{"compound": "Sn2Sr3BaO8", "space_group": "No. 38", "method": "PBEsol+D3", "remark": "doubtful", "directionally averaged hole effective mass (harmonic mean) [mₑ]": 1.388}
{"compound": "LiScTi2O6", "space_group": "Pmc21", "method": "N12", "remark": "doubtful", "directionally averaged hole effective mass (harmonic mean) [mₑ]": 2.158}
{"compound": "SbTeCl", "space_group": "No. 156", "system": "2D slab, 1 layer", "method": "rVV10", "directionally averaged hole effective mass (harmonic mean) [mₑ]": 1.031}
{"compound": "AlIn4P2Sb3", "space_group": "No. 8", "method": "r2SCAN+rVV10+SOC", "remark": "doubtful: the gap is so narrow that the bands may be inverted", "directionally averaged hole effective mass (harmonic mean) [mₑ]": 0.070}
{"compound": "Mg5BeNiO8", "space_group": "Immm", "method": "PBEsol", "remark": "doubtful", "directionally averaged hole effective mass (harmonic mean) [mₑ]": 3.247}
{"compound": "Cd3PbS4", "space_group": "No. 8", "method": "r²SCAN", "directionally averaged hole effective mass (harmonic mean) [mₑ]": 0.924, "modulus of rigidity (Hill average) [GPa]": 11.87, "VRH-averaged elastic modulus E [GPa]": 32.15, "Voigt-Reuss-Hill Poisson ratio ν_VRH": 0.354, "longitudinal sound velocity v_l (polycrystalline) [km s⁻¹]": 3.131, "shear sound speed (polycrystalline) [km s⁻¹]": 1.489}
{"compound": "V4Hg3ZnO14", "space_group": "No. 5", "method": "PBEsol", "remark": "doubtful", "directionally averaged hole effective mass (harmonic mean) [mₑ]": 2.751}
{"compound": "CuAsSe2", "space_group": "No. 33", "method": "r2SCAN+D3(BJ)", "directionally averaged hole effective mass (harmonic mean) [mₑ]": 2.769}
{"compound": "CaB2C2", "space_group": "No. 140", "method": "HLE17", "directionally averaged hole effective mass (harmonic mean) [mₑ]": 0.555}
{"compound": "Zn2SrP2", "space_group": "No. 139", "method": "TM", "remark": "doubtful: the gap is so narrow that the bands may be inverted", "directionally averaged hole effective mass (harmonic mean) [mₑ]": 0.312}
{"compound": "PbLi2GeS3Se", "space_group": "No. 8", "method": "LDA", "remark": "doubtful", "directionally averaged hole effective mass (harmonic mean) [mₑ]": 0.689}
{"compound": "NaLi4NBr2", "space_group": "R-3m", "method": "MGGAC", "directionally averaged hole effective mass (harmonic mean) [mₑ]": 1.238}
{"compound": "LiCsI2", "space_group": "No. 71", "method": "MGGAC", "remark": "doubtful", "directionally averaged hole effective mass (harmonic mean) [mₑ]": 1.101}
{"compound": "SiSbSe3", "space_group": "R-3", "system": "sheet, 1 layer", "method": "r2SCAN+D3(BJ)-ATM+SOC", "directionally averaged hole effective mass (harmonic mean) [mₑ]": 0.679}
{"compound": "AlGa3Sb2As2", "space_group": "Amm2", "method": "mBJ", "directionally averaged hole effective mass (harmonic mean) [mₑ]": 0.193}
{"compound": "Ba2Ta2O7", "space_group": "C2/m", "method": "PBEsol", "directionally averaged hole effective mass (harmonic mean) [mₑ]": 2.429, "modulus of rigidity (Hill average) [GPa]": 15.56, "VRH-averaged elastic modulus E [GPa]": 42.69, "Voigt-Reuss-Hill Poisson ratio ν_VRH": 0.372, "longitudinal sound velocity v_l (polycrystalline) [km s⁻¹]": 3.684}